Computed values

* monoclinic HfO2, nickel in an interstitial position, in the q = +2 charge state: DFT-r2SCAN Bader charge of O (mean over 4 atoms 1.9 Å from the defect's centre) -1.23 e, Bader charge of Hf (mean over 2 atoms 2.5 Å from the defect's centre) 2.61 e, Bader charge of O (mean over 2 atoms 2.7 Å from the defect's centre) -1.36 e, Bader charge of Hf (mean over 2 atoms 3.0 Å from the defect's centre) 2.67 e, Bader charge of O (mean over 2 atoms 3.1 Å from the defect's centre) -1.36 e, Bader charge of Hf (mean over 2 atoms 3.3 Å from the defect's centre) 2.66 e
* dried amorphous SiO2, with strained, exposed Si and 1.4 free OH per nm², O atom (bonded to Mo) of intact adsorbed MoOCl4, coverage 0.69 per nm²: r²SCAN on r²SCAN+rVV10 geometries (remark: one small patch, and a learned potential made the glass; the surface is metastable, as it has a lower form; at best metastable, as a reacted form is lower) Bader charge of O (ground state) -0.64 e